First-principles data

Crystal, Symmetry, System, Method, Remark, Result
Bi3PS3, P21/m, "neutral Bi vacancy (next to 3 P and 3 S), 28-atom cell", r²SCAN+D4, -, calculated widest gap near the Fermi level 0.808 eV; calculated gap between filled and empty levels 0.000 eV
CuAl2-type Ta2Ni, -, "Ni-site Ge (Ge_{Ni}), Ge doping level: 25%", r²SCAN+SOC, -, density of states within about 0.4 eV of the Fermi level 0.737 states/eV per atom
Rh3Cu, I4/mmm, "neutral Rh vacancy (site 1 of 2), 32-atom cell, Cu-rich", vdW-DF3-opt1, doubtful: it includes the strain energy of another functional's geometry, defect formation energy 2.39 eV
YSc4GaN6, "P2/m, No. 10", "N-site C (C_{N}) (site 4 of 4), 1/12 substitution", PBEsol, -, calculated gap between filled and empty levels 0.000 eV